Within r2SCAN+rVV10, the band of the symmetric Hf-Cl stretch of Cl bonded to Hf (one mode per cell) at the reacting site after the step Si-H* + HfCl4 → Si-HfCl3* + HCl on Si(111), with one H on each top Si atom (1.2 nm² cell) (remark: the product may have lower forms) is found to have a mean length of the bonds involved in the stretch of 2.298 Å and a Cartesian force constant of the bonded pair projected onto the bond axis of 16.4 eV/Å².
Within HSE06 + Boltzmann transport with a constant mean free path, YHg in Pm-3m (r2SCAN structure) (remark: the same calculation in r2SCAN missed its lab check; the mean Hall coefficient's sign depends on the scattering that is assumed) is found to have an ordinary Hall coefficient R0 in the weak-field limit at 295 K (negative for electron-like carriers) of 1.06 ×10⁻¹⁰ m³/C.
Within RPBE on rescaled rev-vdW-DF2 geometries, Al in place of one Ir atom 2.3 Å below the Al/Ir-terminated IrAl(110) surface (remark: the same calculation in rev-vdW-DF2 missed its lab check on pure metals) is found to have a substitutional energy of Al at the Ir site (μ_Al and μ_Ir from the pure solids) of 1.11 eV and a seg. energy (ref. like site at depth 4.4 Å, negative favors this site) of -0.69 eV.
Within transition-state theory on r2SCAN+rVV10, the reaction [C2H5O]* + MoO2Cl2 → Cl* + [C2H5O]MoO2Cl at a full inhibitor layer of ethanol (bound by EtOH → C2H5O* + ½ H2; 4.7 per nm²) on bare Cu(111) (1.48 nm² cell, gas at 10 Pa) (remark: not checked against measurements; with estimated vibrations) is found to have an Arrhenius desorption energy E_des of the gaseous product, T = 400 °C of 0.81 eV, a log10 of the prefactor of desorption of the gaseous product in s⁻¹ at 400 °C of 18.6 and a log10 of the desorption rate constant of the gaseous product in s⁻¹ at 400 °C of 12.6.